Computed values

Mg2Hg4SSe5 (P3m1), under biaxial strain of -1% in the (0001) plane by DFT (r2SCAN) => strain component in the direction normal to (0001) 0.889 %
MnTe2 (manganese ditelluride) (R-3m), under biaxial strain of -0.8% in the (0001) plane by rev-vdW-DF2 => strain component in the direction normal to (0001) 0.870 %
SnSi4C (P3m1), under biaxial strain of -1% in the (0001) plane by r²SCAN+rVV10 => strain component in the direction normal to (0001) 0.398 %
rhombohedral erbium oxide fluoride, under biaxial strain of -1% in the (0001) plane by DFT (PBEsol) => strain component in the direction normal to (0001) 1.027 %
PbGeSi (P-3m1), +1.2% biaxial strain in the (0001) plane by DFT (r2SCAN) => strain component in the direction normal to (0001) -2.481 %
Pd3Cu2In2 (R-3m), -1% biaxial strain in the (0001) plane by DFT (r2SCAN) => strain component in the direction normal to (0001) 0.560 %
ZrSeTe (P3m1), under biaxial strain of +2.4% in the (0001) plane by r²SCAN+rVV10 => strain component in the direction normal to (0001) -1.339 %
Hg2ZnSb2 (P3m1), under biaxial strain of -1% in the (0001) plane by DFT (r2SCAN) => strain component in the direction normal to (0001) 0.960 %
MgPbSSe (P-6m2), under biaxial strain of +1.6% in the (0001) plane by DFT (PBEsol) => strain component in the direction normal to (0001) -0.951 %
Na2CO3 (disodium carbonate) (P6_3/mmc), under biaxial strain of -1% in the (0001) plane by hybrid DFT (HSE06) => strain component in the direction normal to (0001) 1.054 %
Ge7S2SeTe4 (R3m), +0.8% biaxial strain in the (0001) plane by DFT (r2SCAN) => strain component in the direction normal to (0001) -1.038 %
Mo2Si (P-31m), under biaxial strain of +1.5% in the (0001) plane by DFT (r2SCAN) => strain component in the direction normal to (0001) -1.748 %
Tl4MnSnF12 (R-3m), under biaxial strain of +0.5% in the (0001) plane by DFT (r2SCAN) => strain component in the direction normal to (0001) -0.614 %
Ti2HfVN4 (R3m), under biaxial strain of +3% in the (0001) plane by DFT (r2SCAN) => strain component in the direction normal to (0001) -2.062 %
Ni2Au3CuSn6 (P-31m), under biaxial strain of +0.5% in the (0001) plane by DFT (r2SCAN) => strain component in the direction normal to (0001) -0.436 %
ordered Sn0.5Si0.375Ge0.125 (P3m1), under biaxial strain of -0.75% in the (0001) plane by hybrid DFT (HSE06) => strain component in the direction normal to (0001) 0.284 %
Fe3CoSi4 (R3), under biaxial strain of +1.2% in the (0001) plane by DFT (PBEsol) => strain component in the direction normal to (0001) -0.700 %
Zr4NiGaN2 (P-6m2), under biaxial strain of +0.75% in the (0001) plane by DFT (r2SCAN) => strain component in the direction normal to (0001) -0.883 %
InSiTe3 (P-31m), under biaxial strain of -0.5% in the (0001) plane by HSE06+D3 => strain component in the direction normal to (0001) 0.401 %
TaWN2 (P-6m2), under biaxial strain of -2.4% in the (0001) plane by DFT (PBEsol) => strain component in the direction normal to (0001) 1.349 %
TiSnPtS6 (P3m1), under biaxial strain of -1.6% in the (0001) plane by r²SCAN+rVV10 => strain component in the direction normal to (0001) 1.489 %
hexagonal zirconium(II) oxide, under biaxial strain of +1.5% in the (0001) plane by DFT (r2SCAN) => strain component in the direction normal to (0001) -1.076 %
TiCrP (P-62m), under biaxial strain of +0.8% in the (0001) plane by DFT (r2SCAN) => strain component in the direction normal to (0001) -0.617 %
Co3Ni (R-3m), under biaxial strain of -1.5% in the (0001) plane by DFT (PBEsol) => strain component in the direction normal to (0001) 0.835 %